DFT-r2SCAN predicts that the 11 O atoms (those within 4 Å of the defect) at interstitial H (charge -1; as H on metal; nearest metals Ga at 1.5 Å, In at 3.0 Å, Ga at 3.2 Å, Ga at 3.4 Å and Ga at 3.5 Å) in a-InGaZnO₄ at a low density of 4.75 g/cm³ (remark: not checked against measurements; a learned potential made the glass; usually not the lowest form at this charge; without the cell's charged background, about 0.2 eV higher per unit of positive charge) has a mean initial-state O 1s binding-energy shift (relative to the same atoms without the defect) of -0.09 eV.